{"compound": "orthorhombic strontium stannate", "space_group": "#62", "expt.": "optical gap = 4.06 eV (perovskite)", "method": "HSE06", "calculated bandgap energy [eV]": 3.60}
{"compound": "Li₅ScO₄", "space_group": "#10", "method": "HSE06", "calculated bandgap energy [eV]": 5.71}
{"compound": "Ba(BF₄)F", "space_group": "#31", "method": "HSE06", "calculated bandgap energy [eV]": 10.01}
{"compound": "Ca₈Pd₈Zn₈H", "space_group": "#8", "system": "spin-restricted", "method": "r2SCAN", "calculated bandgap energy [eV]": 0.00}
{"compound": "Tl24Hg7SnBr40", "space_group": "I-4m2", "method": "HSEsol", "calculated bandgap energy [eV]": 2.28}
{"compound": "Bi7AuAs8S24", "space_group": "P1", "method": "HSE06", "calculated bandgap energy [eV]": 0.86}
{"compound": "Be₃₅TcO₃₆", "space_group": "#8", "method": "r2SCAN", "calculated bandgap energy [eV]": 1.28}
{"compound": "KLiBi₂S₄", "space_group": "#63", "method": "r2SCAN+rVV10", "calculated bandgap energy [eV]": 1.19}
{"compound": "Rb5NdO4", "space_group": "Pmmn", "method": "r2SCAN", "remark": "4f levels left out", "calculated bandgap energy [eV]": 2.01}
{"compound": "Na₂₄Er₇BiBr₄₈", "space_group": "#2", "method": "HSE06", "remark": "4f levels left out", "calculated bandgap energy [eV]": 4.68}
{"compound": "PbAu₃O₆", "space_group": "#12", "method": "HSE06", "calculated bandgap energy [eV]": 0.37}
{"compound": "Cu₂CdGeSe₃S", "space_group": "#8", "method": "HSE06", "calculated bandgap energy [eV]": 1.08}
{"compound": "LuBi(BO₃)₂", "space_group": "#148", "method": "HSE06", "calculated bandgap energy [eV]": 5.23}
{"compound": "Li₃PS₄ (lithium thiophosphate)", "space_group": "#31", "method": "HSE06", "calculated bandgap energy [eV]": 3.91}
{"compound": "ZnIn₂SnAs₄", "space_group": "#121", "method": "r2SCAN+rVV10", "calculated bandgap energy [eV]": 0.21}
{"compound": "La11YIn8Ga12O48", "space_group": "F222", "method": "r2SCANh", "calculated bandgap energy [eV]": 4.39}
{"compound": "Li3Ni4Ge2", "space_group": "P-3m1", "method": "r2SCAN", "calculated bandgap energy [eV]": 0.00}
{"compound": "PtIn31Te16Se32", "space_group": "Cm", "method": "HSE06", "calculated bandgap energy [eV]": 1.23}
{"compound": "ordered Mg₀.₅Zn₀.₅S", "space_group": "#33", "method": "G0W0 with spin-orbit coupling", "calculated bandgap energy [eV]": 4.62}
{"compound": "Sr2GeO4", "space_group": "P21/c", "method": "HSE06", "calculated bandgap energy [eV]": 5.48}
{"compound": "K6CdO4", "space_group": "P63mc", "method": "DD-RSH-CAM with spin-orbit coupling", "calculated bandgap energy [eV]": 4.80}
{"compound": "Ga2GeSe", "space_group": "I-42d", "system": "start: r²SCAN", "method": "GW (G₀W₀@r2SCAN)", "calculated bandgap energy [eV]": 1.33}
{"compound": "MgZn4S5", "space_group": "P3m1", "method": "DD-RSH-CAM with spin-orbit coupling", "calculated bandgap energy [eV]": 4.23}
{"compound": "pyrochlore terbium titanate", "method": "HSE06", "remark": "4f levels left out", "calculated bandgap energy [eV]": 4.50}